First-principles data

| Compound | Case | Functional | Remark | ¹¹⁵In quadrupolar coupling constant C_Q [MHz] |
|---|---|---|---|---|
| low-density amorphous InGaZnO4 (5.53 g/cm³) | In atom (bonded to 6 O at 2.14 to 2.34 Å), no defects, quench #1 | HSE06 on r2SCAN geometries | such values missed their lab check, which had only other elements; a learned potential made the glass | -163 |